Calculated properties

Q: What does r2SCAN meta-GGA give for Ag at the Σ11(113)[1-10] STGB in bcc Mo (replacing Mo, 3.04 solute atoms per nm²)?
A: The shortest Ag–Mo interatomic distance is 2.81 Å, the Ag solute Bader net charge is -0.38 e and the dilation normal to the GB plane relative to the clean GB is 0.07 Å.